Calculated properties

* Si(001)(2×1)-Cl, band of the symmetric Si-Cl stretch of Cl bonded to Si (mixed with the Ge-Si stretch of Si bonded to three Cl and Ge; skeletal bend at Si bonded to three Cl and Ge; one mode per cell) at the reacting site after the step SiCl2(g) + Cl* → SiCl3* (at a surface Ge atom next to Si), in-plane cell area of 2.4 nm²: GGA-PBEsol (remark: not checked against measurements; the product may have lower forms) infrared intensity (per cell, field normal to the surface) 19 km/mol
* amorphous SiO2 with 4.1 OH/nm², band of the antisymmetric C-H stretch of CH3 bonded to N (the higher in wavenumber of 2 such; 4 modes per cell) at the reacting site after the step O-H* + SiMe2(NMe2)2 → O-SiMe(NMe2)2* + CH4, in-plane cell area of 1.5 nm²: r2SCAN+rVV10 (remark: not checked against measurements; one small patch, and a learned potential made the glass; the product may have lower forms) infrared intensity (per cell, field normal to the surface) 7.3 km/mol